DFT results

Pt3AgSn6 (I4/mmm), (2 1 1) face
functional: r²SCAN
surface energy: 0.53 J/m2

Ni2Zn3Si (Fd-3m), interstitial H
functional: r²SCAN
binding energy of one added H atom: -0.57 eV
volume that one added H atom takes up: 4.5 Å³
change of the cell's net moment with one H atom added: 0.00 μB

LiTa3Si6N12 (P63/mcm)
functional: r²SCAN
bulk modulus: 119 GPa

AlTe (aluminum monotelluride) (P-6m2)
functional: HSE06+D3
net moment: 0.00 μB/atom

Sr3Sc2O5Cl2 (I4/mmm)
functional: r²SCAN
density: 4.19 g/cm³
energy above competing phases: -2 meV/atom
cohesive energy: 5.89 eV/atom

Ba2GaNbO6 (P-3m1)
functional: r²SCAN
density: 6.53 g/cm³
energy above competing phases: 16 meV/atom
cohesive energy: 5.97 eV/atom

BaLa2SnOS (P4/nmm)
functional: GGA-PBEsol
net moment: 0.00 μB/atom

GeSi11As (Cm)
functional: an optimally tuned hybrid with spin-orbit coupling
calculated band gap: 0.58 eV

RbCuPdSe5 (P2_1/m), interstitial H atom (H_i)
functional: r²SCAN, against HSE06's band edges
defect's donor level, below the conduction-band bottom: 0.66 eV
defect's deepest level, from the nearer band edge: 0.66 eV
defect's acceptor level, above the valence-band top: 1.11 eV

Be2AuAlTe4 (I-42m)
functional: HSE06+D3
net moment: 0.00 μB/atom

Ni6Si2B (P-62m)
functional: r²SCAN
bulk modulus: 235 GPa

Y4Fe2O9 (P21/c)
functional: r²SCANh
volume: 14.0 Å³/atom

VFe3Co4 (Im-3m)
functional: r²SCAN
largest atomic moment: 3.10 μB
magnetisation: 2.04 T
size of the spin polarisation at Fermi level: 30 %
lead of parallel spins over the best other order: 14 meV per magnetic atom

Sc2Pt5Al (Pbam), (0 4 1) face
functional: r²SCAN
surface energy: 1.42 J/m2

TlAgCd2Se2S2 (Fmm2), neutral vacant Ag site (Va_Ag)
functional: r²SCAN
change of the net moment by a vacancy: 0.00 μB

ordered NaSn0.5Ge0.5P (Pmc2_1)
functional: r²SCAN+rVV10
volume: 23.2 Å³/atom

Ca3AuV12O32 (P1)
functional: HSE
volume: 13.8 Å³/atom

Pb12Ti11TcO35F (Fmm2)
functional: r²SCAN
shear modulus: 45 GPa
Young's modulus: 113 GPa

SrCa2GeI2 (F222)
functional: r²SCAN+rVV10
density: 3.99 g/cm³
energy above competing phases: 26 meV/atom
cohesive energy: 3.54 eV/atom

BaLa2Sb2 (P4/mbm)
functional: r²SCAN
energy of formation: -1.17 eV/atom

TlSb3(N3)12 (P1)
functional: r²SCAN+rVV10
remark: with spin-orbit coupling
energy above competing phases: 648 meV/atom

Ra2NiPtO6 (P-3m1)
functional: r²SCAN+U
net moment: 0.00 μB/atom

PbMg2O4 (P4122)
functional: r²SCAN
density: 6.20 g/cm³
cohesive energy: 4.62 eV/atom

9R-silicon carbide (R3m), ion: Cu, by: interstitial, directions: 1
functional: HSE06 (on a learned potential's structures, which DFT didn't relax again where its forces were small, with any size correction from that potential's own relaxations, and in HSE06's lattice)
migration barrier for interstitial Cu along the easiest path, by HSE06: 1.66 eV

Ca4Zn2As2Te3 (P-3m1), (01-14) face
functional: r²SCAN+rVV10
surface energy: 0.57 J/m2

Mg2HfSn2Se8 (P2_1)
functional: r²SCAN+rVV10
calculated band gap: 1.16 eV

Pr2Ti2O7 (praseodymium titanate) (Fd-3m)
functional: r²SCAN
remark: 4f moments left out
net moment: 0.00 μB/atom

NaBaLaWO6 (P2_1)
functional: r²SCAN+U
energy of formation: -2.95 eV/atom

ThCu4Au (F-43m)
functional: r²SCAN
net moment: 0.00 μB/atom

Mg3CdS4 (Pmn21)
functional: HSE
calculated band gap: 3.93 eV

Cr3Te2Se2 (C2/m)
functional: r²SCAN
net moment: 1.43 μB/atom

CsZr6Se8 (Pmm2), (010) surface
functional: r²SCAN
work function: 0.95 eV